- Ba2CrO4(101) in #62, outermost layer 2 O, subsurface Ba: r2SCAN+U outward shift δz of outer O atoms with respect to mid-slab -0.20 Å
- red copper oxide in #224, Na_Cu–Na_Cu complex: hybrid DFT (HSE06) E_bind (energy cost of separating the pair) for Fermi level at the valence band maximum 0.08 eV, E_bind (energy cost of separating the pair) for Fermi level in the middle of the gap 0.08 eV, E_bind (energy cost of separating the pair) for Fermi level at the conduction band minimum 0.08 eV, E_bind (energy cost of separating the pair) for neutral defects 0.08 eV
- Ba3S7Zr2(100) in #139, outermost layer Ba3S7Zr2, subsurface Ba3S7Zr2, from the bulk band edges: hybrid DFT (HSE06) ionization potential (IP) 5.27 eV
- In3S6Y in #11, In_S, 2e Wyckoff site, (x, y, z) = (0.1, 0.25, 0.45): r2SCAN with HSE06 band edges (remark: further charges may be stable; From another starting structure this defect rearranged the whole cell, so a lower form exists, its energies are upper limits, and its levels may be wrong) acceptor level (1-/0) above Ev 1.72 eV, acceptor level (1-/0) below Ec 0.25 eV
- SrSeO3 in P21/c, Y on Sr's site: r2SCAN+rVV10 with HSE06 band edges transition level (1-/1+) above Ev 3.57 eV, transition level (1-/1+) below Ec 2.32 eV
- brannerite-type magnesium metavanadate(010), outermost layer MgV2O6, subsurface MgV2O6, from the bulk band edges: DFT (r2SCAN) electron affinity 4.52 eV
- BiO6SbSn in #149, Nb_Sn: hybrid DFT (HSE06) donor level (0/1+) above Ev 2.77 eV, donor level (0/1+) below Ec 0.68 eV, acceptor level (1-/0) above Ev 3.04 eV, acceptor level (1-/0) below Ec 0.41 eV
- m-zirconium(IV) oxide, Ca_Zr–Ti_Zr complex: DFT (r2SCAN) (remark: the host may rearrange around Ca_Zr–Ti_Zr(+1); a lower state of Ca_Zr–Ti_Zr(+1) may be missing; the host may rearrange around Ca_Zr–Ti_Zr(0)) donor level (0/1+) above Ev 0.14 eV
- Heusler MnPd2Sn: DFT (r2SCAN) formation energy from the elements -0.53 eV atom⁻¹
- As2O6Pb in #162, Si_As: r2SCAN with HSE06 band edges (remark: further charges may be stable) acceptor level (1-/0) above Ev 0.20 eV, acceptor level (1-/0) below Ec 3.66 eV
- Mg3MoN4 in #31, Mo_Mg, crystallographic site 4b, atomic coordinates (0.25, 0.33, 0.5): hybrid DFT (HSE06) transition level (3+/4+) above Ev 0.70 eV, transition level (3+/4+) below Ec 3.55 eV, triple donor level (2+/3+) above Ev 1.37 eV, triple donor level (2+/3+) below Ec 2.89 eV, double donor level (1+/2+) above Ev 2.15 eV, double donor level (1+/2+) below Ec 2.11 eV
- InGaAs2 in I-42d: r2SCAN+rVV10 formation energy from the elements -0.39 eV atom⁻¹